Within MACE-MPA-0 (machine-learned potential), Cd2SnPbP3Bi [P1] (remark: without LO-TO splitting) is found to have a highest optical phonon frequency at Γ of 291 cm-1.
Within PET-OMat-S (machine-learned potential), tetragonal ordered Hf0.75Zr0.25Fe [P4/mmm] (shear strain of +3.38% between the [110] and [001] directions) is found to have an elastic strain energy of 3.436 meV per atom and a tangential stress of 2.098 GPa.
Within r2SCAN+SOC, tetragonal Al2Ag5 [I4/mmm] is found to have an electronic density of states near the Fermi level (within about 0.2 eV) of 0.226 states/eV per atom.
Within r²SCAN, monoclinic Al2CoSr [P2_1/m] is found to have a heat of formation of -0.2 eV/atom.